Simulation summary

When the etch step HCl(g) → Cl (on 2 Ni) + H (on 1 Si) (HCl breaking its H-Cl bond) on adsorbate-free NiSi(010) (space group Pnma, shortest lattice parameter b) (1.13 nm² cell) is calculated with r²SCAN+rVV10 (remark: the surface is metastable, as it has a lower form), the ZPE correction to the activation energy from the adsorbed state is -0.03 eV, the ZPE correction to ETS (referenced to separated reactants) is -0.02 eV, the zero-point energy contribution to the adsorption energy prior to reaction is 0.01 eV and the zero-point vibrational energy correction to the reaction energy, separated reactants to product is 0.05 eV.
When the reaction Al(CH3)3(g) → Al(CH3)2* + CH3* (dissociative adsorption; Al(CH3)2 goes to the N atom and CH3 to the Al atom) at two bonded surface atoms (bare Al and bare N) on unpassivated clean AlN(10-10) surface (1.23 nm² cell) is calculated with r²SCAN+rVV10, the ZPE correction to the activation barrier, relative to the adsorbed state is -0.01 eV, the zero-point vibrational energy (ZPVE) correction to the TS energy, relative to the separated reactants is 0.06 eV, the ZPE contribution to the adsorption energy of the precursor state before reaction is 0.07 eV and the zero-point vibrational energy (ZPVE) correction to the reaction energy of the product relative to the separated reactants is 0.09 eV.
We ran r²SCAN+rVV10 on the reaction Mg(C5H5)2(g) → MgC5H5* + C5H5* (dissociative adsorption; MgC5H5 goes to the Ga atom and C5H5 to the N atom) at two top atoms that surface each other across a trough (bare Ga and bare N) on clean GaN(11-20) (1.14 nm² cell) (remark: crowded by its periodic images; the saddle covers only a later part of the step) and found that its ZPE correction to the activation barrier, relative to the adsorbed state is -0.05 eV and its zero-point vibrational energy (ZPVE) correction to the TS energy, relative to the separated reactants is -0.05 eV.
We ran r²SCAN+rVV10 on the reaction SiMe3(NMe2) → SiMe3* + NMe2* (dissociative adsorption) on adsorbate-free Ag(111) (1.15 nm² cell) and found that its ZPE correction to the activation barrier, relative to the adsorbed state is -0.06 eV, its zero-point vibrational energy (ZPVE) correction to the TS energy, relative to the separated reactants is -0.07 eV, its ZPE contribution to the adsorption energy of the precursor state before reaction is -0.01 eV and its zero-point vibrational energy (ZPVE) correction to the reaction energy of the product relative to the separated reactants is -0.06 eV.
We ran r²SCAN+rVV10 on the reaction SiH2Cl2(g) → SiHCl2* + H* (dissociative adsorption) at the two atoms of one dimer (bare Ge and bare Ge) on clean Ge(3 ML)/Si(001)-(2×1) (2.36 nm² cell) and found that its ZPE correction to the activation barrier, relative to the adsorbed state is -0.06 eV, its zero-point vibrational energy (ZPVE) correction to the TS energy, relative to the separated reactants is -0.04 eV, its ZPE contribution to the adsorption energy of the precursor state before reaction is 0.01 eV and its zero-point vibrational energy (ZPVE) correction to the reaction energy of the product relative to the separated reactants is 0.00 eV.
When the reaction Ge2H6(g) → GeH3* + GeH3* (dissociative adsorption; the two halves go to facing atoms of two dimer rows) at whichever two nearby dimer atoms give the lowest path (bare Ge and bare Ge) on clean Ge(001)-(2×1) surface, εxx = εyy = −1.5% (2.48 nm² cell) is calculated with r²SCAN+rVV10, the ZPE correction to the activation barrier, relative to the adsorbed state is 0.01 eV, the zero-point vibrational energy (ZPVE) correction to the TS energy, relative to the separated reactants is 0.01 eV, the ZPE contribution to the adsorption energy of the precursor state before reaction is 0.00 eV and the zero-point vibrational energy (ZPVE) correction to the reaction energy of the product relative to the separated reactants is 0.03 eV.
We ran r²SCAN+rVV10 on the reaction Si3H8(g) → Si2H5* + SiH3* (dissociative adsorption) at two top atoms that surface each other across a trough (bare Si and bare Si) on otherwise H-terminated Si(110) (1.25 nm² cell) and found that its ZPE correction to the activation barrier, relative to the adsorbed state is -0.03 eV, its zero-point vibrational energy (ZPVE) correction to the TS energy, relative to the separated reactants is -0.03 eV, its ZPE contribution to the adsorption energy of the precursor state before reaction is 0.00 eV and its zero-point vibrational energy (ZPVE) correction to the reaction energy of the product relative to the separated reactants is 0.05 eV.
When the reaction O-HfBr3* + H2O + H2O → O-HfBr2(OH)* + HBr + H2O (co-reactant's ligand exchange; following O-H* + HfBr4 → O-HfBr3* + HBr; the grafted Hf is bonded to one O and one OH of the surface) on α-cristobalite SiO2(101) with single silanols (one OH per surface Si) at 4.9 per nm² (1.63 nm² cell) is calculated with r²SCAN+rVV10 (remark: the saddle covers only part of the step), the ZPE correction to the activation barrier, relative to the adsorbed state is -0.12 eV and the zero-point vibrational energy (ZPVE) correction to the TS energy, relative to the separated reactants is 0.12 eV.